Calculated properties

compound; case; functional; remark; molecular E_ads, negative for exothermic adsorption [eV]
a-TiO2 with an OH site density of 4.1 sites/nm²; tricarbonyl(trimethylenemethane)ruthenium adsorbed, 1.46 nm² of surface per supercell; HSE06-D3(BJ)//r²SCAN+rVV10; "not checked against measurements; one patch of a glass that a learned potential made"; -1.03
bare Cu(111); "tetrakis(dimethylamido)hafnium adsorbed on a full inhibitor layer of 1-hexyne (bound by BuCCH → C6H9* + ½ H2; 6.1 per nm²), less one molecule per cell,, 1.48 nm² cell"; optB88-vdW//r²SCAN+rVV10; "not checked against measurements; the reference layer relaxed to a lower form"; -1.09